Simulation summary

[HSE12] RbScTe2 [R-3m, no. 166]: theoretical lowest direct band-gap energy E_dir = 2.575 eV, hole effective mass (harmonic mean over directions) = 0.309 m_e
[hybrid DFT (HSE06)] Ga3Al4P6As [R3m, no. 160], (0001) plane strained biaxially by +1.2%: theoretical lowest direct band-gap energy E_dir = 2.374 eV, strain energy per atom = 2.400 meV atom⁻¹, average in-plane stress (tensile positive) = 2.128 GPa
[GW (G0W0 from r²SCAN)] RuO4 (ruthenium tetroxide) [C2/c, no. 15], at 1.5 gigapascals: theoretical lowest direct band-gap energy E_dir = 4.618 eV
[r²SCAN+D3(BJ)] Zr2PtS6 [P-31m, no. 162], (0001) plane strained biaxially by +1%: theoretical lowest direct band-gap energy E_dir = 1.546 eV
[HSE06+D3(BJ)] SbAsTe3 [C2/m, no. 12] (remark: doubtful: the gap is so narrow that the bands may be crossed or inverted): theoretical lowest direct band-gap energy E_dir = 0.134 eV
[r²SCAN0] KInF3 [R3, no. 146]: theoretical lowest direct band-gap energy E_dir = 5.562 eV
[AM05] Mg3LuAl2N3O3 [C2/m, no. 12]: theoretical lowest direct band-gap energy E_dir = 2.316 eV
[HSE06+D3] CHCl3 (chloroform) [P63, no. 173], at 8 gigapascals: theoretical lowest direct band-gap energy E_dir = 6.366 eV
[RS-DDH] SrPbMo2O8 [I-4, no. 82], uniaxial strain ∥ [001]: -0.8%: theoretical lowest direct band-gap energy E_dir = 5.299 eV
[DFT-PBEsol] In2Al3AsP4 [R3m, no. 160]: theoretical lowest direct band-gap energy E_dir = 1.077 eV
[HSE06+D3] C3H9ClSi [P21/m], +5.4% shear strain between [001] and [010]: theoretical lowest direct band-gap energy E_dir = 7.231 eV, strain energy per atom = 0.322 meV atom⁻¹, shear stress τ = 0.192 GPa
[HSEsol] In5AlP4As2 [P3m1, no. 156], (11-20) plane strained biaxially by +1%: theoretical lowest direct band-gap energy E_dir = 0.797 eV